the reaction 1/2 [CoCl2]2(g) + 3 SiH4(g) → CoSi2(s) + SiCl2(g) + 6 H2(g) / optB88-vdW//rev-vdW-DF2 (remark: this method missed its lab check, putting depositions too far uphill) / reaction energy (electronic): -2.26 eV / Gibbs free energy change at 200 °C for gaseous reactants and products each at 1 bar: -4.13 eV / Gibbs free energy change at 300 °C for gaseous reactants and products each at 1 bar: -4.48 eV / Gibbs free energy change at 400 °C for gaseous reactants and products each at 1 bar: -4.84 eV
reaction Sc(acac)3(g) + 3 [Al(N(CH3)2)3]2(g) → Al3Sc(s) + 3 Al(N(CH3)2)2(acac)(g) + 12 CH3NCH2(g) + 6 H2(g), acac: acetylacetonate / RPBE//rev-vdW-DF2 (remark: this method missed its lab check, putting depositions too far uphill) / reaction energy (electronic): 15.45 eV / Gibbs free energy change at 200 °C for gaseous reactants and products each at 1 bar: 0.16 eV / Gibbs free energy change at 300 °C for gaseous reactants and products each at 1 bar: -2.53 eV / Gibbs free energy change at 400 °C for gaseous reactants and products each at 1 bar: -5.24 eV
reaction 1/2 Ir(s) + N2O(g) → 1/2 IrO2(s) + N2(g) / RPBE//rev-vdW-DF2 (remark: not checked against measurements) / reaction energy (electronic): -1.30 eV / Gibbs free energy change at 200 °C for gaseous reactants and products each at 1 bar: -1.23 eV / Gibbs free energy change at 300 °C for gaseous reactants and products each at 1 bar: -1.21 eV / Gibbs free energy change at 400 °C for gaseous reactants and products each at 1 bar: -1.19 eV
reaction Ni(CH2CHCH2)Cp(g) + 3 SiH2I2(g) → NiSi2(s) + CpH(g) + CH3CHCH2(g) + SiI2(g) + 4 HI(g) / r²SCAN+rVV10//rev-vdW-DF2 (remark: this method missed its lab check, putting depositions too far uphill) / reaction energy (electronic): 1.99 eV / Gibbs free energy change at 200 °C for gaseous reactants and products each at 1 bar: 0.00 eV / Gibbs free energy change at 300 °C for gaseous reactants and products each at 1 bar: -0.40 eV / Gibbs free energy change at 400 °C for gaseous reactants and products each at 1 bar: -0.79 eV
reaction RuCp2(g) + 25/3 O3(g) → Ru(s) + 10 CO2(g) + 5 H2O(g) / optB88-vdW//rev-vdW-DF2 (remark: this method missed its lab check, putting depositions too far uphill) / reaction energy (electronic): -64.25 eV / Gibbs free energy change at 200 °C for gaseous reactants and products each at 1 bar: -67.63 eV / Gibbs free energy change at 300 °C for gaseous reactants and products each at 1 bar: -68.43 eV / Gibbs free energy change at 400 °C for gaseous reactants and products each at 1 bar: -69.21 eV
reaction Rh(acac)3(g) + 5 AlH(CH3)2(g) → RhAl(s) + 4 AlH2(CH3)(g) + 3 CH2CCHCCH(g) + 3 HCHO(g) + 3 CO(g) + 9 H2(g), acac: acetylacetonate / optB88-vdW//rev-vdW-DF2 (remark: this method missed its lab check, putting depositions too far uphill) / reaction energy (electronic): 21.68 eV / Gibbs free energy change at 200 °C for gaseous reactants and products each at 1 bar: 8.10 eV / Gibbs free energy change at 300 °C for gaseous reactants and products each at 1 bar: 5.83 eV / Gibbs free energy change at 400 °C for gaseous reactants and products each at 1 bar: 3.57 eV
reaction Rh(C2H4)2Cp(g) + 5 (CH3)2NNH2(g) → Rh(s) + 5 CH3NCH2(g) + 2 C2H4(g) + 5 HCN(g) + 15/2 H2(g) / rev-vdW-DF2 (remark: this method missed its lab check, putting depositions too far uphill) / reaction energy (electronic): 8.94 eV / Gibbs free energy change at 200 °C for gaseous reactants and products each at 1 bar: -2.92 eV / Gibbs free energy change at 300 °C for gaseous reactants and products each at 1 bar: -4.90 eV / Gibbs free energy change at 400 °C for gaseous reactants and products each at 1 bar: -6.90 eV
reaction Mo(acac)3(g) + 9 H2O2(g) → Mo(s) + 9 CO2(g) + 6 CO(g) + 39/2 H2(g), acac: acetylacetonate / r²SCAN+rVV10//rev-vdW-DF2 (remark: this method missed its lab check, putting depositions too far uphill) / reaction energy (electronic): -10.47 eV / Gibbs free energy change at 200 °C for gaseous reactants and products each at 1 bar: -29.62 eV / Gibbs free energy change at 300 °C for gaseous reactants and products each at 1 bar: -32.74 eV / Gibbs free energy change at 400 °C for gaseous reactants and products each at 1 bar: -35.87 eV
reaction Ir(acac)3(g) + 57/2 O3(g) → Ir(s) + 9 CO2(g) + 6 CO(g) + 57/2 O2(g) + 21/2 H2O(g), acac: acetylacetonate / rev-vdW-DF2 (remark: this method missed its lab check, putting depositions too far uphill) / reaction energy (electronic): -89.45 eV / Gibbs free energy change at 200 °C for gaseous reactants and products each at 1 bar: -107.04 eV / Gibbs free energy change at 300 °C for gaseous reactants and products each at 1 bar: -110.68 eV / Gibbs free energy change at 400 °C for gaseous reactants and products each at 1 bar: -114.25 eV
reaction 3 IrF6(g) + 35/4 SiH4(g) → Ir3Si5(s) + 15/4 SiF4(g) + 16 H2(g) + 3 HF(g) / rev-vdW-DF2 (remark: this method missed its lab check, putting depositions too far uphill) / reaction energy (electronic): -43.09 eV / Gibbs free energy change at 200 °C for gaseous reactants and products each at 1 bar: -48.86 eV / Gibbs free energy change at 300 °C for gaseous reactants and products each at 1 bar: -50.00 eV / Gibbs free energy change at 400 °C for gaseous reactants and products each at 1 bar: -51.18 eV
reaction 2 Ir(C2H4)2Cp(g) + 9 AlH3(N(CH3)3)(g) → Ir2Al9(s) + 2 CpH(g) + 9 N(CH3)3(g) + 4 C2H4(g) + 25/2 H2(g) / rev-vdW-DF2 (remark: this method missed its lab check, putting depositions too far uphill) / reaction energy (electronic): -5.71 eV / Gibbs free energy change at 200 °C for gaseous reactants and products each at 1 bar: -16.27 eV / Gibbs free energy change at 300 °C for gaseous reactants and products each at 1 bar: -18.33 eV / Gibbs free energy change at 400 °C for gaseous reactants and products each at 1 bar: -20.40 eV
reaction 2 Al(CH3CH(CH2)CH3)3(g) + Ir(C2H4)2Cp(g) → IrAl(s) + AlCp(g) + 6 CH3C(CH2)CH3(g) + 2 C2H4(g) + 3 H2(g) / RPBE//rev-vdW-DF2 (remark: this method missed its lab check, putting depositions too far uphill) / reaction energy (electronic): 1.30 eV / Gibbs free energy change at 200 °C for gaseous reactants and products each at 1 bar: -6.07 eV / Gibbs free energy change at 300 °C for gaseous reactants and products each at 1 bar: -7.39 eV / Gibbs free energy change at 400 °C for gaseous reactants and products each at 1 bar: -8.72 eV
reaction Ru(chd)(CO)3(g) + 8 Al(CH3)3(g) → RuAl6(s) + 2 AlH(CH3)2(g) + C6H6(g) + 3 CO(g) + 20 CH3(g), chd: 1,3-cyclohexadiene / RPBE//rev-vdW-DF2 (remark: this method missed its lab check, putting depositions too far uphill) / reaction energy (electronic): 34.17 eV / Gibbs free energy change at 200 °C for gaseous reactants and products each at 1 bar: 21.17 eV / Gibbs free energy change at 300 °C for gaseous reactants and products each at 1 bar: 18.89 eV / Gibbs free energy change at 400 °C for gaseous reactants and products each at 1 bar: 16.64 eV
the reaction NiCp(NO)(g) + 2 Al(CH3)3(g) → NiAl(s) + Al(CH3)2Cp(g) + HCN(g) + CO(g) + 3/2 H2(g) + 2 CH4(g) / optB88-vdW//rev-vdW-DF2 (remark: this method missed its lab check, putting depositions too far uphill) / reaction energy (electronic): -1.51 eV / Gibbs free energy change at 200 °C for gaseous reactants and products each at 1 bar: -3.68 eV / Gibbs free energy change at 300 °C for gaseous reactants and products each at 1 bar: -4.07 eV / Gibbs free energy change at 400 °C for gaseous reactants and products each at 1 bar: -4.45 eV
the reaction Ti(N(CH3)2)4(g) + 2 Al(CH3)2Cl(g) → TiAl(s) + Al(CH3)Cl2(g) + 1/2 HN(CH3)2(g) + 7/2 CH3NCH2(g) + 3 CH4(g) / rev-vdW-DF2 (remark: this method missed its lab check, putting depositions too far uphill) / reaction energy (electronic): 3.36 eV / Gibbs free energy change at 200 °C for gaseous reactants and products each at 1 bar: 0.05 eV / Gibbs free energy change at 300 °C for gaseous reactants and products each at 1 bar: -0.58 eV / Gibbs free energy change at 400 °C for gaseous reactants and products each at 1 bar: -1.20 eV
reaction 11/4 Mo3Si(s) + SiH3CH3(g) → 5/4 Mo5Si3(s) + Mo2C(s) + 3 H2(g) / r²SCAN+rVV10//rev-vdW-DF2 (remark: not checked against measurements) / reaction energy (electronic): -0.08 eV / Gibbs free energy change at 200 °C for gaseous reactants and products each at 1 bar: -1.39 eV / Gibbs free energy change at 300 °C for gaseous reactants and products each at 1 bar: -1.59 eV / Gibbs free energy change at 400 °C for gaseous reactants and products each at 1 bar: -1.80 eV
the reaction 4 Ti(CH3)Cl3(g) + 5/2 [AlH(CH3)2]2(g) → TiAl2(s) + 3 TiCl4(g) + 3 Al(CH3)3(g) + 5 CH4(g) / RPBE//rev-vdW-DF2 (remark: this method missed its lab check, putting depositions too far uphill) / reaction energy (electronic): -3.35 eV / Gibbs free energy change at 200 °C for gaseous reactants and products each at 1 bar: -5.36 eV / Gibbs free energy change at 300 °C for gaseous reactants and products each at 1 bar: -5.83 eV / Gibbs free energy change at 400 °C for gaseous reactants and products each at 1 bar: -6.28 eV
reaction 1/2 [RhCl(CO)2]2(g) + 4/3 SiH3CH3(g) → RhSi(s) + 1/3 SiHCl3(g) + 2 CO(g) + 11/6 H2(g) + 4/3 CH3(g) / r²SCAN+rVV10//rev-vdW-DF2 (remark: this method missed its lab check, putting depositions too far uphill) / reaction energy (electronic): 1.81 eV / Gibbs free energy change at 200 °C for gaseous reactants and products each at 1 bar: -0.76 eV / Gibbs free energy change at 300 °C for gaseous reactants and products each at 1 bar: -1.23 eV / Gibbs free energy change at 400 °C for gaseous reactants and products each at 1 bar: -1.70 eV
the reaction 4 CoAl(s) + Co(iPr-dad)2(g) → 4 AlN(s) + 5 Co(s) + 8 C(s) + 8 CH4(g), iPr-dad: 1,4-diisopropyl-1,4-diazabutadiene / RPBE//rev-vdW-DF2 (remark: this method missed its lab check, putting depositions too far uphill) / reaction energy (electronic): -11.36 eV / Gibbs free energy change at 200 °C for gaseous reactants and products each at 1 bar: -16.14 eV / Gibbs free energy change at 300 °C for gaseous reactants and products each at 1 bar: -16.98 eV / Gibbs free energy change at 400 °C for gaseous reactants and products each at 1 bar: -17.81 eV
the reaction TaCl5(g) + 9/2 SiH4(g) → TaSi2(s) + 5/2 SiCl2(g) + 9 H2(g) / rev-vdW-DF2 (remark: this method missed its lab check, putting depositions too far uphill) / reaction energy (electronic): 1.67 eV / Gibbs free energy change at 200 °C for gaseous reactants and products each at 1 bar: -2.10 eV / Gibbs free energy change at 300 °C for gaseous reactants and products each at 1 bar: -2.80 eV / Gibbs free energy change at 400 °C for gaseous reactants and products each at 1 bar: -3.53 eV
reaction MoCl4(g) + 3/2 Si2H6(g) → MoSi2(s) + SiCl4(g) + 9/2 H2(g) / optB88-vdW//rev-vdW-DF2 (remark: this method missed its lab check, putting depositions too far uphill) / reaction energy (electronic): -4.03 eV / Gibbs free energy change at 200 °C for gaseous reactants and products each at 1 bar: -5.25 eV / Gibbs free energy change at 300 °C for gaseous reactants and products each at 1 bar: -5.48 eV / Gibbs free energy change at 400 °C for gaseous reactants and products each at 1 bar: -5.70 eV
the reaction NbH3Cp2(g) + 2 SiH4(g) → NbSi2(s) + 5 C2H2(g) + 11/2 H2(g) / optB88-vdW//rev-vdW-DF2 (remark: this method missed its lab check, putting depositions too far uphill) / reaction energy (electronic): 9.76 eV / Gibbs free energy change at 200 °C for gaseous reactants and products each at 1 bar: 4.00 eV / Gibbs free energy change at 300 °C for gaseous reactants and products each at 1 bar: 2.93 eV / Gibbs free energy change at 400 °C for gaseous reactants and products each at 1 bar: 1.84 eV
the reaction TaCp(CO)4(g) + 3 Al(C2H5)3(g) → Al3Ta(s) + CpH(g) + 9 C2H4(g) + 4 CO(g) + 4 H2(g) / optB88-vdW//rev-vdW-DF2 (remark: this method missed its lab check, putting depositions too far uphill) / reaction energy (electronic): 10.96 eV / Gibbs free energy change at 200 °C for gaseous reactants and products each at 1 bar: 0.75 eV / Gibbs free energy change at 300 °C for gaseous reactants and products each at 1 bar: -1.08 eV / Gibbs free energy change at 400 °C for gaseous reactants and products each at 1 bar: -2.89 eV